Simulation summary

* Pd$_{4}$Sc$_{3}$Mg$_{2}$(0001) surface (space group P$\bar{3}$m1), 8.7-Å-thick slab: rev-vdW-DF2 work function 2.73 eV
* Zr$_{2}$Hf$_{3}$C$_{5}$(110) surface (space group I4/mmm), 9.3-Å-thick slab: r²SCAN+SOC work function 3.97 eV